DFT results

r2SCAN run on Mn2SrP2 in I4/mmm finished: calculated energy band gap = 0.4 eV